First-principles data

We ran transition-state theory with Eckart tunneling on r2SCAN-D4//ωB97X-D3(BJ) on the gas-phase oxidative addition WCp2 + HCl → WHCp2Cl (remark: the same calculation in ωB97M-V missed its lab check on rates; needs a change of spin, so may be far slower; overstated, as the saddle lies below the reactants; may be far slower at low pressure; strong spin-orbit coupling is left out) and found that its base-10 logarithm of the bimolecular rate constant in cm³ molecule⁻¹ s⁻¹ for the triplet path at 100 °C in the high-pressure limit is -9.5, its base-10 logarithm of the bimolecular rate constant in cm³ molecule⁻¹ s⁻¹ for the triplet path at 200 °C in the high-pressure limit is -9.8, its base-10 logarithm of the bimolecular rate constant in cm³ molecule⁻¹ s⁻¹ for the triplet path at 300 °C in the high-pressure limit is -10.2 and its base-10 logarithm of the bimolecular rate constant in cm³ molecule⁻¹ s⁻¹ for the triplet path at 400 °C in the high-pressure limit is -10.6.
We ran transition-state theory with Eckart tunneling on PW6B95-D3(BJ)//ωB97X-D3(BJ) on the gas-phase silylation Mo(CH2CHCH2)Cp(CO)2 + SiH4 → Mo(CH2CHCH2)(SiH3)(CO)2 + CpH (remark: not checked against measurements) and found that its log10 k at 100 °C (high-pressure limit, k in cm³ molecule⁻¹ s⁻¹) is -45.7, its log10 k at 200 °C (high-pressure limit, k in cm³ molecule⁻¹ s⁻¹) is -38.8, its log10 k at 300 °C (high-pressure limit, k in cm³ molecule⁻¹ s⁻¹) is -34.2 and its log10 k at 400 °C (high-pressure limit, k in cm³ molecule⁻¹ s⁻¹) is -31.0.
When the gas-phase reaction Mo(CO)5 + Si(NH2)(OSiH3)3 → MoH(NHSi(OSiH3)3)(CO)5 (second reactant: a molecular model of an amino group on oxide; surface modeled: silicon oxynitride) is calculated with transition-state theory with Eckart tunneling on PW6B95-D3(BJ)//ωB97X-D3(BJ) (remark: not checked against measurements; the pair has a much lower bound form, so the molecule may stay on the site instead), the log10 k at 100 °C (high-pressure limit, k in cm³ molecule⁻¹ s⁻¹) is -27.8, the log10 k at 200 °C (high-pressure limit, k in cm³ molecule⁻¹ s⁻¹) is -25.5, the log10 k at 300 °C (high-pressure limit, k in cm³ molecule⁻¹ s⁻¹) is -23.9 and the log10 k at 400 °C (high-pressure limit, k in cm³ molecule⁻¹ s⁻¹) is -22.7.
When the gas-phase ligand exchange Pt(CH3)2(CO)2 + SiH2Cl2 → Pt(CH3)Cl(CO)2 + SiH2ClCH3 is calculated with transition-state theory with Eckart tunneling on PBE0-D3(BJ)//ωB97X-D3(BJ) (remark: not checked against measurements; part of the path wasn't followed, so the barrier may be higher), the log10 k at 100 °C (high-pressure limit, k in cm³ molecule⁻¹ s⁻¹) is -39.1, the log10 k at 200 °C (high-pressure limit, k in cm³ molecule⁻¹ s⁻¹) is -34.2, the log10 k at 300 °C (high-pressure limit, k in cm³ molecule⁻¹ s⁻¹) is -31.0 and the log10 k at 400 °C (high-pressure limit, k in cm³ molecule⁻¹ s⁻¹) is -28.7.
When the gas-phase oxidative addition Ir(CH2CHCH2)(CO)2 + HCl → IrH(CH2CHCH2)Cl(CO)2 is calculated with transition-state theory with Eckart tunneling on r2SCAN-D4//ωB97X-D3(BJ) (remark: the same calculation in ωB97M-V missed its lab check on rates; may be far slower at low pressure), the log10 k at 100 °C (high-pressure limit, k in cm³ molecule⁻¹ s⁻¹) is -16.4, the log10 k at 200 °C (high-pressure limit, k in cm³ molecule⁻¹ s⁻¹) is -15.8, the log10 k at 300 °C (high-pressure limit, k in cm³ molecule⁻¹ s⁻¹) is -15.3 and the log10 k at 400 °C (high-pressure limit, k in cm³ molecule⁻¹ s⁻¹) is -14.9.
We ran transition-state theory with Eckart tunneling on CCSD(T)//ωB97X-D3(BJ) on the reaction of ZnCl2 with HI to form ZnClI and HCl in the gas phase (remark: the same calculation in ωB97M-V missed its lab check on rates; its basis overbinds saddles with such heavy atoms, so the barrier is probably too low) and found that its log10 k at 100 °C (high-pressure limit, k in cm³ molecule⁻¹ s⁻¹) is -12.7, its log10 k at 200 °C (high-pressure limit, k in cm³ molecule⁻¹ s⁻¹) is -12.6, its log10 k at 300 °C (high-pressure limit, k in cm³ molecule⁻¹ s⁻¹) is -12.4 and its log10 k at 400 °C (high-pressure limit, k in cm³ molecule⁻¹ s⁻¹) is -12.3.
We ran transition-state theory with Eckart tunneling on PW6B95-D3(BJ)//ωB97X-D3(BJ) on the reaction of MoO2Cl2 with H2O2 to form MoO2(OOH)Cl and HCl in the gas phase (remark: the same calculation in ωB97M-V missed its lab check on rates) and found that its log10 k at 100 °C (high-pressure limit, k in cm³ molecule⁻¹ s⁻¹) is -21.6, its log10 k at 200 °C (high-pressure limit, k in cm³ molecule⁻¹ s⁻¹) is -20.2, its log10 k at 300 °C (high-pressure limit, k in cm³ molecule⁻¹ s⁻¹) is -19.1 and its log10 k at 400 °C (high-pressure limit, k in cm³ molecule⁻¹ s⁻¹) is -18.4.
When the gas-phase oxidative addition RhCl(CO) + CH4 → RhH(CH3)Cl(CO) is calculated with transition-state theory with Eckart tunneling on PW6B95-D3(BJ)//ωB97X-D3(BJ) (remark: the same calculation in ωB97M-V missed its lab check on rates; needs a change of spin, so may be far slower; may be far slower at low pressure), the log10 of the HPL rate coefficient (cm³ molecule⁻¹ s⁻¹) on the singlet PES at 100 °C is -13.9, the log10 of the HPL rate coefficient (cm³ molecule⁻¹ s⁻¹) on the singlet PES at 200 °C is -13.6, the log10 of the HPL rate coefficient (cm³ molecule⁻¹ s⁻¹) on the singlet PES at 300 °C is -13.3 and the log10 of the HPL rate coefficient (cm³ molecule⁻¹ s⁻¹) on the singlet PES at 400 °C is -13.0.